- Ta (tantalum metal) (space group Im-3m), random distribution of Zn on the Ta sublattice, 3.0 defects per 100 lattice sites: DFT-PBEsol minimum Zn–Zn nearest-neighbor distance 2.77 Å, closest Zn···Ta contact 2.82 Å, minimum Ta–Ta nearest-neighbor distance 2.78 Å